Simulation summary

| Formula | Symmetry | observed | Functional | Result |
|---|---|---|---|---|
| orthorhombic LaBiO2Se | Cmcm | - | r²SCAN+rVV10 | density 7.95 g cm⁻³; E_hull (compound itself excluded from the hull) -25 meV per atom; atomisation energy per atom 5.33 eV per atom |
| orthorhombic La2SnSe4 | I212121 | - | r²SCAN+rVV10 | density 6.31 g cm⁻³; E_hull (compound itself excluded from the hull) 39 meV per atom; atomisation energy per atom 5.03 eV per atom |
| orthorhombic LiNiSi2 | Cmcm | - | DFT (PBE) | density 3.87 g cm⁻³; E_hull (compound itself excluded from the hull) -49 meV per atom; atomisation energy per atom 4.28 eV per atom; DOS(E_F) 0.22 per eV per atom |
| tetragonal KCo2Sb2 | I4/mmm | - | r²SCAN+rVV10 | density 5.68 g cm⁻³; E_hull (compound itself excluded from the hull) 180 meV per atom; atomisation energy per atom 3.39 eV per atom; DOS(E_F) 0.38 per eV per atom |
| hexagonal ThRhSb | P63mc | - | r2SCAN meta-GGA | density 10.62 g cm⁻³; E_hull (compound itself excluded from the hull) 86 meV per atom; atomisation energy per atom 5.71 eV per atom; DOS(E_F) 0.18 per eV per atom |
| Mg2Pd6B | Fm-3m | - | r2SCAN meta-GGA | density 8.87 g cm⁻³; E_hull (compound itself excluded from the hull) -114 meV per atom; atomisation energy per atom 4.40 eV per atom; DOS(E_F) 0.25 per eV per atom |
| monoclinic (NO2)NO2Cl2F4 | Pm | - | r²SCAN+D4 | density 2.00 g cm⁻³ |
| LiGeBr3 | R-3 | - | DFT (PBEsol) | density 4.10 g cm⁻³ |
| cubic Rb2LiCoF6 | Fm-3m | - | r²SCAN+U | density 4.28 g cm⁻³; E_hull (compound itself excluded from the hull) -9 meV per atom |
| orthorhombic LiAg3Te4 | Pnma | - | r²SCAN+rVV10 | density 6.76 g cm⁻³; E_hull (compound itself excluded from the hull) 24 meV per atom; atomisation energy per atom 2.89 eV per atom |
| PbBr2 | P21/m | PbBr2 (Pnma): density 6.66 g/cm³, cohesive energy 2.404 eV per atom | r2SCAN meta-GGA | density 5.95 g cm⁻³; E_hull (compound itself excluded from the hull) -378 meV per atom; atomisation energy per atom 2.89 eV per atom |
| tetragonal Na2ZnSiTe4 | I-4 | - | r²SCAN+rVV10 | density 4.23 g cm⁻³; E_hull (compound itself excluded from the hull) 44 meV per atom; atomisation energy per atom 2.94 eV per atom |